Computed values

Formula, System, Method, Remark, Fermi contact term of the ¹¹⁹Sn hyperfine interaction [MHz], Axial component b of the tin-119 hyperfine tensor (A∥ = A_iso + 2b) [MHz]
rutile tin(IV) oxide, "substitutional manganese on the tin site, charge 0, spin 3/2, about D2h symmetry, nucleus: Sn with 6 O at 2.05 to 2.09 Å, 3.67 Å from the atom with the most spin, mean of 4 alike", r²SCAN on HSE06 geometries, the isotropic part lacks core polarization, -12.6, -0.91